[r2SCAN ΔSCF on r2SCAN+rVV10 geometries] bare Cu(111), surface Cu atom (bonded to 9 Cu, and to Al of the adsorbate; level with the adsorbate-free surface's top heavy atom; one of 2 alike) beside intact adsorbed AlMe3, coverage 1.14 per nm² (remark: its lab check passed, but had no case like this): core-level Cu 2p3/2 binding energy (from the Fermi level, calibrated to one measured line) = 932.74 eV, core-level Cu 2p3/2 binding-energy shift (relative to the substrate's own line) = -0.07 eV, initial-state part of the Cu 2p3/2 shift (relative to the substrate's own line) = -0.10 eV, final-state (screening) part of the Cu 2p3/2 shift (relative to the substrate's own line) = 0.03 eV